Relaxed structures from a DFT study of the reaction Ge-Se + NH3 → Ge-NH2 + H-Se of one molecule with one Ge-Se bond in amorphous GeSe

They can include metastable forms, forms that only their symmetry keeps from distorting, and reference structures, such as a clean host or a free molecule. Many lattices were held, and may come from another functional. Learned potentials proposed many of the starting structures, and made any amorphous part.

A cell of the film with the gas or its products, at a minimum along the reaction's path (52 Ge, 3 H, 1 N and 52 Se atoms), relaxed in r2SCAN+rVV10:
108
Lattice="14.0335 0.3894 -0.0384 0.3853 14.0946 -0.0545 -0.0326 -0.0548 14.224" pbc="T T T"
Ge 7.155 4.469 -0.003
Se 11.38 10.752 -0.03
Ge 6.194 0.636 0.066
Se 12.382 5.002 0.063
Ge 8.741 0.959 0.198
Ge 0.627 5.215 0.32
H 12.17 8.589 0.69
Ge 4.143 7.91 1.034
Se 8.975 5.842 1.137
H 12.193 7.011 1.176
Ge 4.279 11.841 1.171
Ge 3.109 2.103 1.28
Se 8.226 11.915 1.345
N 12.31 7.978 1.504
Se 6.539 8.248 1.637
Ge 10.379 11.232 2.115
Se 13.1 1.676 2.17
H 11.546 8.193 2.167
Ge 6.301 10.611 2.234
Se 14.266 10.743 2.24
Se 4.985 0.694 2.26
Ge 0.238 7.99 2.327
Se 8.299 1.989 2.502
Se 5 4.543 2.484
Se 1.326 4.559 2.503
Ge 9.508 4.06 2.557
Ge 2.73 7.669 3.024
Ge 1.403 1.237 3.093
Ge 11.849 3.426 3.214
Se 10.104 9.253 3.438
Se 11.418 12.894 3.414
Se 2.161 13.018 3.438
Ge 5.995 2.608 3.718
Se 3.478 9.825 3.765
Ge 13.398 5.253 3.886
Ge 7.538 7.874 4.026
Ge 3.814 5.776 4.216
Ge 13.051 11.305 4.276
Ge 13.407 7.68 4.533
Se 8.619 4.874 4.633
Se 7 10.39 4.612
Se 11.394 2.139 5.147
Ge 11.676 9.42 5.383
Ge 0.862 12.361 5.354
Ge 1.307 1.729 5.503
Se 5.545 7.012 5.498
Se 7.236 14.131 5.513
Ge 4.907 9.427 5.644
Se 0.269 3.935 5.976
Ge 9.529 3.228 6.086
Se 1.23 7.419 6.068
Se 3.507 1.853 6.349
Ge 2.414 5.266 6.362
Se 2.325 11.067 6.703
Ge 9.707 11.336 6.662
Se -0.011 0.179 6.796
Ge 8.245 1.263 6.985
Ge 5.875 12.68 7.025
Se 10.563 13.846 7.008
Se 8.796 7.985 7.114
Se 6.646 4.735 7.835
Se 10.513 4.49 7.876
Ge 4.48 8.979 8.209
Ge 8.66 5.895 8.256
Se 13.322 10.652 8.31
Se 7.779 11.525 8.322
Ge 7.08 9.173 8.476
Ge 3.06 1.213 8.743
Ge 2.624 12.417 8.716
Ge 3.775 5.852 8.785
Ge 11.06 11.066 8.822
Se 5.717 14.128 9.127
Ge 7.29 1.431 9.287
Se 0.636 3.308 9.259
Ge 10.893 13.468 9.374
Se 4.309 10.862 9.711
Se 4.028 3.557 9.925
Ge 6.422 3.661 10.028
Ge 0.526 11.638 9.959
Se 1.755 6.741 10.175
Ge 13.117 13.996 10.21
Se 5.554 7.073 10.512
Se 8.997 6.353 10.625
Ge 8.358 8.796 10.63
Ge 13.725 2.091 10.664
Se 8.786 0.349 10.774
Se 10.571 9.771 10.803
Ge 0.495 4.925 11.048
Se 11.615 3.193 11.258
Ge 6.902 5.465 11.775
Ge 12.092 5.616 11.838
Ge 3.57 7.892 11.881
Se 0.552 10.575 12.102
Ge 3.989 14.147 12.064
Se 12.157 13.907 12.432
Se 4.966 2.052 12.83
Se 7.796 9.226 12.85
Ge 9.247 11.293 12.761
Se 1.862 3.839 12.931
Ge 0.388 1.815 13.088
Se 8.708 2.923 13.068
Se 5.645 12.607 13.296
Se 4.24 6.183 13.578
Ge 11.935 2.294 13.728
Ge 13.527 12.322 13.838
Se 1.865 0.134 14.047
Se 3.606 9.839 14.046
Se 0.823 7.438 14.107

A cell of the film with the gas or its products, at a minimum along the reaction's path (52 Ge, 3 H, 1 N and 52 Se atoms), relaxed in r2SCAN+rVV10:
108
Lattice="14.0335 0.3894 -0.0384 0.3853 14.0946 -0.0545 -0.0326 -0.0548 14.224" pbc="T T T"
Ge 6.176 0.698 0.096
Ge 6.995 4.449 0.092
H 10.368 7.061 0.097
Ge 8.732 1.036 0.2
Se 0.407 7.537 0.203
Se 12.209 4.914 0.347
Ge 0.423 5.205 0.504
Ge 4.258 7.951 1.054
Se 8.442 11.885 1.237
Ge 4.383 11.853 1.262
Ge 3.089 2.146 1.373
Se 8.727 5.781 1.423
Se 6.672 8.28 1.538
Ge 10.567 11.075 2.012
Ge 6.51 10.66 2.151
Se 4.988 0.717 2.302
Se 13.119 1.652 2.354
Se 0.402 10.374 2.388
Se 8.305 1.907 2.581
Se 4.989 4.538 2.559
Se 1.334 4.599 2.607
Ge 0.67 8.045 2.575
Ge 9.481 3.98 2.737
Se 10.573 8.913 3.026
Ge 3.044 7.726 3.137
Ge 1.423 1.27 3.227
Ge 11.858 3.415 3.358
Se 11.45 12.754 3.403
Se 2.192 13.047 3.519
Ge 6.01 2.585 3.779
Ge 7.823 7.848 3.834
Se 3.677 9.903 3.855
Ge 13.429 5.234 3.999
Ge 13.121 11.246 4.329
Ge 3.959 5.797 4.38
Se 7.318 10.399 4.466
Ge 13.45 7.661 4.556
Se 8.547 4.777 4.794
Se 11.397 2.131 5.299
Ge 11.659 9.332 5.258
Ge 0.881 12.351 5.413
Se 5.802 7.044 5.452
Ge 1.327 1.699 5.646
Ge 5.244 9.47 5.618
Se 7.213 14.154 5.618
Se 0.327 3.942 6.092
Se 1.227 7.446 6.175
Ge 9.529 3.197 6.254
Ge 2.444 5.337 6.499
Se 3.488 1.678 6.559
Se 2.377 11.027 6.704
Ge 9.748 11.362 6.666
Se 14.008 0.518 6.854
Ge 8.191 1.277 7.127
Ge 5.895 12.66 7.119
Se 10.522 13.874 7.109
Se 8.922 7.949 7.202
Se 6.594 4.813 7.962
Se 10.486 4.441 8.066
Ge 4.558 8.964 8.117
Se 13.391 10.709 8.3
Ge 8.653 5.888 8.373
Se 7.845 11.504 8.358
Ge 7.144 9.154 8.452
Ge 2.668 12.335 8.703
Ge 11.123 11.095 8.807
Ge 2.943 0.897 8.899
Ge 3.706 5.901 8.946
Se 5.712 14.051 9.259
Ge 7.219 1.474 9.428
Se 0.545 3.402 9.395
Ge 10.889 13.479 9.467
Se 4.312 10.78 9.714
Ge 0.555 11.716 9.946
Se 3.936 3.63 9.99
Ge 6.308 3.732 10.15
Se 1.653 6.776 10.249
Ge 13.13 14.043 10.254
Ge 8.366 8.835 10.622
Se 5.458 7.214 10.677
Se 10.656 9.679 10.711
Ge 13.68 2.148 10.763
Se 8.902 6.37 10.759
Se 8.764 0.357 10.868
Ge 0.254 5.034 11.177
Se 11.567 3.142 11.437
Ge 6.762 5.546 11.898
Ge 3.373 7.936 11.972
Se 0.756 10.625 12.048
Ge 3.548 0.069 12.207
Ge 11.739 5.783 12.203
Se 12.242 13.834 12.489
Ge 9.56 11.348 12.638
Se 7.852 9.482 12.794
Se 4.899 2.096 12.876
Se 8.654 3.056 13.147
Se 1.674 3.912 13.066
H 10.177 8.133 13.133
Ge 0.325 1.816 13.189
Se 5.651 12.651 13.343
N 10.831 7.465 13.551
Se 3.988 6.18 13.696
Ge 11.889 2.261 13.825
Ge 13.694 12.299 13.831
H 11.599 8.006 13.96
Se 3.626 9.867 14.13
Se 11.598 10.634 14.123
Se 1.852 0.173 14.154

A cell of the film after the reaction (52 Ge, 3 H, 1 N and 52 Se atoms), relaxed in r2SCAN+rVV10:
108
Lattice="14.0335 0.3894 -0.0384 0.3853 14.0946 -0.0545 -0.0326 -0.0548 14.224" pbc="T T T"
Ge 7.017 4.466 0.044
Se 11.497 10.436 -0.048
Ge 6.116 0.676 0.135
Ge 8.668 0.991 0.224
Ge 14.1 6.167 0.427
Ge 4.065 7.981 0.916
H 12.864 8.357 1.022
Ge 4.269 11.842 1.241
Ge 3.078 2.218 1.294
Se 8.796 5.84 1.26
Se 8.324 11.74 1.259
N 13.254 7.613 1.619
Se 6.45 8.179 1.551
H 12.436 7.265 2.135
Ge 6.351 10.563 2.149
Ge 10.455 10.966 2.068
Se 13.014 1.835 2.183
Se 4.898 0.723 2.319
Se 1.104 4.733 2.378
Se 14.232 10.752 2.422
Se 8.237 1.983 2.542
Se 4.875 4.53 2.488
Ge 9.42 4.063 2.643
Ge 2.823 7.674 2.973
Ge 0.405 8.099 2.976
Ge 1.321 1.345 3.117
Ge 11.782 3.532 3.315
Se 10.424 8.906 3.286
Se 11.292 12.782 3.325
Se 2.03 13.109 3.436
Ge 5.933 2.609 3.762
Se 3.447 9.833 3.797
Ge 7.574 7.769 3.881
Ge 13.37 5.357 4.029
Ge 3.732 5.761 4.25
Ge 12.963 11.378 4.398
Se 7.089 10.308 4.502
Se 8.494 4.797 4.731
Ge 13.42 7.726 5.003
Se 11.354 2.137 5.174
Se 5.554 6.967 5.428
Ge 0.79 12.455 5.394
Ge 1.276 1.751 5.543
Ge 11.561 9.472 5.462
Ge 4.983 9.389 5.587
Se 7.257 14.15 5.576
Se 0.247 3.948 6.056
Ge 9.518 3.211 6.18
Se 3.49 1.862 6.359
Ge 2.42 5.221 6.445
Se 1.259 7.384 6.521
Se 2.284 11.11 6.653
Ge 9.7 11.346 6.662
Se 14.017 0.625 6.853
Ge 5.867 12.672 7.043
Ge 8.26 1.245 7.089
Se 8.778 7.92 7.126
Se 10.594 13.858 7.108
Se 10.575 4.535 7.881
Se 6.699 4.645 7.876
Ge 4.461 8.956 8.132
Ge 8.677 5.859 8.315
Se 13.308 10.642 8.312
Se 7.755 11.475 8.322
Ge 7.057 9.125 8.448
Ge 3.866 5.733 8.729
Ge 2.602 12.424 8.68
Ge 3.049 1.2 8.76
Ge 11.039 11.032 8.818
Se 5.702 14.081 9.165
Se 0.658 3.19 9.273
Ge 7.282 1.356 9.381
Ge 10.873 13.41 9.475
Se 4.271 10.825 9.644
Ge 0.509 11.661 9.93
Se 4.037 3.513 9.955
Se 1.838 6.607 10.03
Ge 6.427 3.602 10.08
Ge 13.078 13.955 10.35
Se 5.53 7.052 10.503
Ge 8.314 8.75 10.607
Ge 13.668 2.068 10.722
Se 8.929 6.302 10.705
Se 10.59 9.608 10.722
Se 8.725 0.222 10.879
Ge 0.559 4.851 11.068
Se 11.537 3.164 11.183
Ge 12.094 5.628 11.473
Ge 3.465 7.906 11.697
Ge 6.819 5.438 11.801
Se 0.663 10.62 12.071
Ge 3.482 0.16 12.209
Se 12.184 13.89 12.592
Ge 9.43 11.163 12.72
Se 7.749 9.294 12.793
Se 4.862 2.139 12.966
Ge 0.292 1.949 13.135
Se 8.589 2.96 13.095
Se 1.66 3.95 13.081
H 13.392 8.445 13.219
Se 0.754 7.553 13.295
Se 5.543 12.677 13.337
Se 3.922 6.227 13.535
Ge 11.858 2.513 13.751
Ge 13.529 12.205 13.867
Se 11.969 5.256 13.989
Se 3.556 9.922 14.016
Se 1.741 0.234 14.116

A cell of the film with the gas or its products, at a minimum along the reaction's path (52 Ge, 3 H, 1 N and 52 Se atoms), relaxed in r2SCAN+rVV10:
108
Lattice="14.1155 0.3093 -0.1191 0.3107 13.9028 0.3472 -0.1155 0.3459 13.9422" pbc="T T T"
Se 3.808 12.943 0.344
Ge 12.869 8.246 0.482
Se 11.018 13.712 0.497
Ge 9.54 7.138 0.714
Ge 11.031 2.091 0.838
Se 4.258 5.158 0.968
Se 11.664 6.178 0.999
Se 0.446 10.876 0.957
Se 6.784 0.707 1.177
Se 0.904 7.151 1.265
Ge 5.415 11.553 1.568
Ge 13.316 2.172 1.74
Se 9.408 9.254 1.843
Se 7.657 6.124 1.95
Ge 7.324 3.594 1.957
Ge 3.873 9.677 2.227
Ge 1.847 13.324 2.323
Se 0.237 3.901 2.394
Ge 1.427 9.222 2.386
Ge 11.695 9.44 2.356
Se 2.95 1.519 2.498
Ge 9.839 12.627 2.504
Ge 9.534 2.657 2.649
Ge 6.859 12.819 3.242
Se 4.847 7.772 3.325
Se 11.933 11.566 3.366
Se 13.609 0.683 3.609
Ge 5.618 2.963 3.677
Ge 4.782 0.547 3.827
Se 9.746 0.63 3.866
Se 10.669 4.315 3.904
Se 3.154 11.768 4.021
Se 12.28 7.979 4.272
Se 3.906 4.455 4.413
Ge 0.411 8.683 4.59
Ge 2.393 2.585 4.669
Se 7.395 9.98 4.766
Se 1.562 6.682 5.015
Ge 13.996 2.602 5.162
Se 7.32 3.518 5.257
Ge 5.551 8.572 5.441
Ge 11.383 2.873 5.75
Ge 10.573 9.305 5.767
Se 9.044 7.032 5.868
Ge 7.753 0.978 6.027
Se 3.811 1.058 6.095
Se 14.287 10.674 6.124
Ge 2.308 11.471 6.201
Ge 6.688 6.788 6.782
Ge 4.056 9.915 7.014
Ge 7.64 10.773 6.983
Se 0.029 0.454 7.103
Ge 5.962 4.369 7.149
Se 12.135 4.933 7.143
Se 9.385 12.419 7.228
H 13.967 6.876 7.331
Ge 2.392 7.033 7.33
Se 9.578 2.155 7.453
Se 5.546 11.776 7.45
Se 2.44 4.553 7.669
Ge 10.001 5.925 7.801
Ge 2.649 13.424 7.849
H 14.212 8.42 7.858
N 0.465 7.153 8.025
Se 11.778 9.224 7.955
Ge 8.345 4.123 8.137
Se 6.449 0.631 8.36
Ge 8.191 9.236 8.863
H 0.377 6.822 8.996
Se 6.328 7.725 9.017
Ge 13.894 1.865 9.197
Ge 10.266 7.912 9.237
Ge 3.3 9.749 9.439
Ge 8.434 12.982 9.399
Ge 12.288 3.867 9.549
Se 1.104 10.915 9.697
Ge 5.527 2.653 9.867
Ge 2.02 4.147 9.941
Ge 11.967 12.463 10.017
Se 2.036 1.805 10.147
Se 7.722 4.032 10.483
Se 14.024 5.303 10.59
Se 2.579 7.784 10.617
Se 8.201 10.909 10.594
Se 10.055 14.122 10.697
Se 4.557 11.285 10.831
Se 13.576 14.057 11.085
Se 3.964 4.655 11.307
Ge 10.984 6.972 11.445
Ge 2.364 12.542 11.4
Se 5.598 0.809 11.515
Ge 0.738 9.18 11.486
Ge 12.43 9.036 11.94
Se 11.89 11.328 12.225
Ge 8.664 2.696 12.305
Se 8.846 7.784 12.389
Ge 5.603 9.533 12.377
Se 10.749 3.749 12.804
Ge 8.656 14.033 12.986
Ge 1.842 10.703 13.081
Ge 3.249 3.783 13.521
Se 6.804 3.889 13.527
Ge 4.692 1.514 13.635
Ge 6.104 6.399 13.678
Se 0.265 1.535 13.84
Ge 0.676 4.025 13.838
Se 3.56 9.11 13.808
Se 6.818 11.014 13.95

A cell of the film after the reaction (52 Ge, 3 H, 1 N and 52 Se atoms), relaxed in r2SCAN+rVV10:
108
Lattice="14.1155 0.3093 -0.1191 0.3107 13.9028 0.3472 -0.1155 0.3459 13.9422" pbc="T T T"
Se 3.796 12.971 0.363
Ge 12.868 8.245 0.505
Se 10.984 13.717 0.497
Ge 9.54 7.129 0.715
Ge 11.007 2.093 0.843
Se 4.227 5.176 0.945
Se 11.665 6.176 1.029
Se 0.441 10.913 0.958
Se 6.776 0.734 1.178
Se 0.904 7.187 1.317
Ge 5.409 11.58 1.581
Ge 13.294 2.156 1.756
Se 9.391 9.237 1.853
Ge 7.288 3.586 1.951
Se 7.659 6.112 1.95
Ge 3.872 9.704 2.22
Se 0.233 3.896 2.342
Ge 1.861 13.311 2.344
Ge 1.412 9.276 2.417
Ge 11.675 9.453 2.361
Se 2.922 1.538 2.485
Ge 9.777 12.635 2.49
Ge 9.501 2.662 2.647
Se 4.961 7.827 3.241
Ge 6.848 12.85 3.253
Se 11.866 11.594 3.352
Se 13.577 0.672 3.633
Ge 5.559 2.98 3.671
Ge 4.729 0.539 3.835
Se 9.708 0.634 3.863
Se 10.642 4.307 3.914
Se 3.234 11.829 4.077
Se 12.297 8.038 4.307
Se 3.845 4.484 4.402
Ge 2.335 2.604 4.64
Ge 0.386 8.844 4.634
Se 7.418 10.014 4.761
Se 1.78 6.991 4.995
Ge 13.938 2.552 5.211
Se 7.257 3.544 5.26
Ge 5.546 8.621 5.4
Ge 11.336 2.871 5.769
Ge 10.602 9.312 5.844
Se 9.04 7.041 5.86
Ge 7.712 0.994 6.007
Se 14.187 10.986 5.977
Se 3.785 1.098 6.093
Ge 2.298 11.517 6.225
Ge 6.683 6.844 6.75
Ge 4.019 9.893 7.026
Ge 7.633 10.796 6.977
Ge 5.953 4.447 7.146
Se 12.099 4.921 7.144
Se 0.03 0.446 7.158
Se 9.367 12.449 7.237
Ge 2.523 7.222 7.336
H 14.143 7.685 7.307
Se 5.518 11.766 7.448
Se 9.517 2.164 7.451
H 0.867 4.62 7.498
Se 2.327 4.407 7.667
Ge 9.973 5.939 7.805
Se 11.913 9.074 7.942
Ge 2.686 13.451 7.877
N 0.853 7.64 7.955
Ge 8.308 4.144 8.139
Se 6.402 0.62 8.353
Ge 8.221 9.261 8.843
H 0.677 7.569 8.952
Se 6.354 7.76 8.995
Ge 10.292 7.927 9.232
Ge 13.81 1.826 9.267
Ge 8.403 12.992 9.405
Ge 3.307 9.766 9.481
Ge 12.229 3.877 9.562
Se 1.097 10.889 9.701
Ge 5.509 2.607 9.852
Ge 11.895 12.397 10.039
Ge 1.924 4.081 10.057
Se 1.922 1.758 10.319
Se 7.674 4.015 10.475
Se 13.954 5.395 10.474
Se 8.185 10.913 10.591
Se 2.668 7.812 10.718
Se 10.029 14.117 10.705
Se 4.557 11.338 10.842
Se 13.505 13.986 11.11
Se 3.901 4.664 11.29
Ge 10.982 6.963 11.433
Ge 2.336 12.532 11.368
Se 5.571 0.796 11.524
Ge 0.757 9.178 11.515
Ge 12.44 9.01 11.963
Ge 8.645 2.704 12.308
Se 11.833 11.286 12.254
Se 8.847 7.772 12.388
Ge 5.603 9.579 12.386
Se 10.734 3.757 12.809
Ge 8.626 14.04 12.993
Ge 1.836 10.732 13.091
Ge 3.225 3.775 13.529
Se 6.788 3.91 13.516
Ge 4.687 1.534 13.642
Ge 6.097 6.425 13.688
Ge 0.636 3.957 13.796
Se 3.558 9.146 13.826
Se 0.236 1.471 13.868
Se 6.817 11.058 13.957

A cell of the film with the gas or its products, at a minimum along the reaction's path (52 Ge, 3 H, 1 N and 52 Se atoms), relaxed in r2SCAN+rVV10:
108
Lattice="14.0335 0.3894 -0.0384 0.3853 14.0946 -0.0545 -0.0326 -0.0548 14.224" pbc="T T T"
Se 0.493 7.628 0.049
Se 3.608 9.922 0.034
Se 12.185 5.168 0.084
Ge 0.429 5.301 0.348
Se 8.916 5.721 0.896
Ge 4.306 7.952 1.149
Se 8.33 11.972 1.127
Ge 4.355 11.905 1.317
Ge 2.966 2.197 1.401
Se 6.723 8.338 1.481
H 5.229 4.721 1.836
Ge 10.448 11.131 1.83
Se 13.136 1.668 2.144
H 6.851 5.039 2.057
Ge 6.487 10.707 2.102
Se 5.03 0.981 2.168
Se 8.493 1.904 2.216
Ge 9.592 3.977 2.339
Se 0.328 10.404 2.282
Se 1.341 4.666 2.434
Ge 0.614 8.072 2.441
N 5.986 4.738 2.527
Se 10.349 8.948 2.834
Ge 11.889 3.435 3.137
Ge 2.945 7.713 3.145
Ge 1.366 1.25 3.207
H 5.765 5.454 3.229
Se 11.382 12.774 3.233
Se 2.13 13.034 3.499
Ge 6.102 2.925 3.662
Ge 7.94 8.064 3.802
Ge 13.435 5.229 3.855
Se 3.545 9.904 3.872
Ge 13.011 11.238 4.198
Ge 13.238 7.658 4.325
Se 3.794 3.72 4.394
Se 8.741 4.902 4.425
Se 7.241 10.46 4.442
Ge 3.537 6.033 4.869
Se 11.341 2.121 5.04
Ge 11.482 9.316 5.063
Se 5.715 7.022 5.377
Ge 0.768 12.337 5.375
Se 7.045 14.239 5.427
Ge 5.157 9.442 5.58
Ge 1.241 1.681 5.651
Ge 9.477 3.232 5.952
Se 0.224 3.991 6.003
Se 0.591 7.664 6.269
Ge 9.703 11.351 6.525
Se 3.318 1.407 6.718
Se 2.319 11.055 6.669
Se 13.821 0.504 6.779
Ge 1.96 5.726 6.787
Ge 8.09 1.332 6.89
Ge 5.789 12.702 6.934
Se 10.42 13.901 6.884
Se 8.865 7.978 7.039
Se 6.539 4.815 7.743
Se 10.426 4.444 7.798
Ge 4.525 8.925 8.066
Ge 8.598 5.881 8.158
Se 7.773 11.512 8.177
Ge 7.103 9.166 8.33
Se 13.343 10.73 8.273
Ge 11.063 11.135 8.679
Ge 2.582 12.235 8.734
Ge 3.646 5.986 8.913
Ge 2.777 0.672 9.02
Se 5.646 13.988 9.15
Ge 7.13 1.455 9.216
Ge 10.849 13.536 9.234
Se 0.603 3.466 9.26
Se 4.238 10.71 9.705
Se 3.895 3.671 9.804
Ge 6.265 3.725 9.908
Ge 0.45 11.736 9.936
Ge 13.069 14.112 10.141
Se 1.679 6.889 10.357
Se 8.935 6.353 10.535
Ge 8.336 8.818 10.495
Se 8.649 0.235 10.612
Ge 13.779 2.168 10.622
Se 10.604 9.718 10.582
Se 5.478 7.221 10.675
Ge 0.38 5.023 11.076
Se 11.631 3.255 11.229
Ge 6.851 5.47 11.636
Ge 11.97 5.697 11.833
Ge 3.485 7.892 12.101
Se 0.679 10.739 12.075
Ge 3.848 14.041 12.086
Se 12.142 13.987 12.369
Ge 9.492 11.305 12.492
Se 4.822 2.008 12.595
Se 8.711 2.876 12.685
Se 7.814 9.428 12.667
Se 1.733 3.969 12.947
Ge 0.324 1.899 13.08
Se 5.573 12.623 13.375
Ge 11.871 2.432 13.69
Se 4.137 6.136 13.822
Ge 13.454 12.355 13.787
Ge 7.139 4.215 13.883
Se 11.483 10.526 13.981
Se 1.8 0.257 14.104
Ge 8.687 0.878 14.118
Ge 6.088 0.704 14.157

A cell of the film with the gas or its products, at a minimum along the reaction's path (52 Ge, 3 H, 1 N and 52 Se atoms), relaxed in r2SCAN+rVV10:
108
Lattice="14.0335 0.3894 -0.0384 0.3853 14.0946 -0.0545 -0.0326 -0.0548 14.224" pbc="T T T"
Se 3.642 9.769 -0.04
Se 0.614 7.571 0.078
Se 12.222 5.18 0.242
Ge 0.477 5.257 0.385
H 5.393 3.474 0.941
Se 9.064 5.61 1.092
Ge 4.412 7.827 1.057
Se 8.423 11.843 1.069
Ge 4.419 11.727 1.227
Ge 3.045 2.013 1.296
N 6.283 3.758 1.375
Se 6.768 8.142 1.548
Ge 10.549 11.031 1.822
H 6.072 4.636 1.864
Ge 6.574 10.562 2.026
Se 5.042 0.569 2.053
Se 8.803 1.532 2.233
Se 13.144 1.617 2.24
Se 0.398 10.378 2.27
Ge 9.654 3.786 2.462
Se 1.357 4.603 2.472
Ge 0.683 8.057 2.479
H 4.192 4.535 2.716
Se 10.433 8.901 2.876
Ge 6.521 2.433 3.077
Ge 3.04 7.742 3.095
Ge 1.432 1.234 3.17
Se 11.446 12.735 3.185
Ge 11.934 3.378 3.283
Se 2.234 13.035 3.484
Se 3.668 9.935 3.729
Ge 13.437 5.252 3.854
Se 4.334 4.049 4.1
Ge 7.807 8.008 4.094
Ge 13.082 11.237 4.182
Se 8.468 4.663 4.374
Ge 13.315 7.683 4.402
Se 7.313 10.514 4.357
Ge 3.641 6.235 4.933
Ge 11.536 9.346 5.079
Se 11.347 2.171 5.233
Ge 0.836 12.351 5.325
Se 6.728 0.373 5.604
Ge 1.286 1.759 5.572
Se 5.692 7.287 5.661
Ge 5.154 9.783 5.673
Se 0.228 3.976 5.968
Ge 9.447 3.306 6.067
Se 0.679 7.598 6.351
Se 3.388 1.744 6.605
Ge 9.682 11.51 6.576
Se 13.925 0.558 6.703
Se 2.316 11.038 6.664
Ge 2.053 5.626 6.803
Se 8.782 8.177 7.022
Ge 5.793 12.926 6.999
Ge 8.107 1.488 7.129
Se 10.419 14.028 7.065
Se 10.455 4.752 7.665
Se 6.511 4.948 7.995
Ge 8.578 6.077 8.21
Se 13.332 10.95 8.18
Se 7.763 11.71 8.226
Ge 4.476 9.137 8.438
Ge 7.088 9.379 8.42
Ge 2.602 12.453 8.599
Ge 11.053 11.214 8.713
Ge 2.811 0.937 8.895
Ge 3.596 6.032 8.962
Se 5.246 0.151 9.238
Se 0.433 3.487 9.293
Ge 10.764 13.571 9.407
Ge 7.105 1.734 9.455
Se 4.142 11.058 9.884
Ge 0.487 11.906 9.86
Se 3.881 3.813 9.992
Se 1.456 6.886 10.175
Ge 12.99 14.155 10.243
Ge 6.25 4.074 10.314
Se 8.967 6.474 10.519
Se 5.099 7.645 10.486
Ge 8.434 8.853 10.497
Se 10.721 9.708 10.553
Se 8.522 0.235 10.748
Ge 13.582 2.243 10.681
Ge 0.238 5.065 11.087
Se 11.478 3.31 11.39
Ge 11.859 5.747 11.992
Ge 3.125 7.987 12.009
Se 0.764 10.797 11.955
Ge 3.849 14.045 12.02
Ge 6.577 6.042 12.217
Ge 9.636 11.269 12.493
Se 12.218 14.003 12.521
Se 4.908 1.928 12.674
Se 7.957 9.414 12.708
Se 8.509 2.745 12.884
Se 1.692 3.965 12.915
Ge 0.276 1.912 13.095
Se 5.491 12.435 13.152
Se 4.217 6.074 13.567
Ge 13.574 12.279 13.777
Ge 11.89 2.462 13.862
Se 11.603 10.451 13.968
Se 1.762 0.227 14.065
Ge 6.137 0.384 14.051
Ge 8.739 0.614 14.051
Ge 7.33 4.388 14.065

A cell of the film after the reaction (52 Ge, 3 H, 1 N and 52 Se atoms), relaxed in r2SCAN+rVV10:
108
Lattice="14.0335 0.3894 -0.0384 0.3853 14.0946 -0.0545 -0.0326 -0.0548 14.224" pbc="T T T"
Se 0.631 7.53 0.037
Se 12.281 5.127 0.249
Ge 0.538 5.217 0.367
H 5.409 3.348 0.76
Ge 4.431 7.819 0.997
Se 8.436 11.835 1.045
Se 9.079 5.593 1.083
Ge 4.438 11.714 1.185
Ge 3.063 1.963 1.26
N 6.225 3.721 1.268
Se 6.781 8.134 1.508
H 5.866 4.561 1.74
Ge 10.557 11.013 1.803
Se 5.074 0.536 2.005
Ge 6.587 10.55 1.996
Se 8.781 1.533 2.21
Se 13.175 1.576 2.225
Se 0.398 10.354 2.227
Ge 0.7 8.036 2.434
Ge 9.674 3.772 2.451
Se 1.436 4.566 2.455
Se 10.437 8.876 2.836
Ge 6.483 2.45 2.97
Ge 3.061 7.739 3.031
Ge 1.467 1.191 3.151
Se 11.457 12.708 3.174
Ge 11.968 3.351 3.254
Se 2.257 12.992 3.462
Se 3.676 9.93 3.688
Ge 13.492 5.213 3.821
Se 4.389 4.086 4.026
Ge 7.798 7.973 4.061
Ge 13.096 11.199 4.155
Se 7.327 10.49 4.323
Se 8.509 4.659 4.369
Ge 13.333 7.646 4.353
Ge 3.636 6.239 4.866
Ge 11.545 9.3 5.037
Se 11.376 2.148 5.208
H 5.197 3.896 5.245
Ge 0.853 12.312 5.302
Se 6.74 0.337 5.559
Ge 1.321 1.712 5.556
Se 5.682 7.276 5.623
Ge 5.158 9.779 5.636
Se 0.272 3.942 5.94
Ge 9.476 3.279 6.047
Se 0.651 7.573 6.333
Ge 9.707 11.455 6.54
Se 3.405 1.663 6.616
Se 2.328 10.996 6.645
Se 13.935 0.519 6.673
Ge 2.065 5.629 6.754
Se 8.805 8.14 6.983
Ge 5.81 12.892 6.957
Se 10.439 13.985 7.012
Ge 8.127 1.447 7.08
Se 10.481 4.708 7.665
Se 6.532 4.939 7.958
Ge 8.609 6.046 8.185
Se 13.342 10.919 8.151
Se 7.786 11.679 8.184
Ge 4.506 9.11 8.403
Ge 7.116 9.348 8.383
Ge 2.612 12.403 8.586
Ge 11.063 11.181 8.687
Ge 2.816 0.867 8.897
Ge 3.608 6.003 8.917
Se 5.65 14.192 9.155
Se 0.442 3.463 9.268
Ge 7.115 1.698 9.399
Ge 10.776 13.543 9.357
Ge 0.49 11.869 9.834
Se 3.896 3.782 9.941
Se 4.148 11.01 9.873
Se 1.481 6.852 10.153
Ge 12.998 14.126 10.2
Ge 6.264 4.035 10.265
Se 5.136 7.624 10.434
Se 8.992 6.453 10.494
Ge 8.454 8.833 10.469
Se 10.732 9.697 10.543
Ge 13.588 2.215 10.649
Se 8.556 0.243 10.707
Ge 0.269 5.029 11.073
Se 11.496 3.29 11.384
Ge 3.161 8.004 11.944
Se 0.745 10.75 11.924
Ge 11.897 5.72 12.004
Ge 3.862 13.982 11.983
Ge 6.598 6.02 12.141
Ge 9.619 11.256 12.489
Se 12.216 13.975 12.475
Se 4.918 1.876 12.614
Se 7.957 9.38 12.679
Se 8.506 2.746 12.858
Se 1.728 3.914 12.888
Ge 0.301 1.864 13.058
Se 5.531 12.393 13.114
Se 4.224 6.086 13.497
Ge 13.571 12.256 13.742
Ge 11.92 2.412 13.841
Se 11.6 10.437 13.942
Se 1.779 0.173 14.032
Ge 6.167 0.35 13.994
Ge 8.766 0.621 14.03
Ge 7.338 4.405 14.039
Se 3.61 9.711 14.147
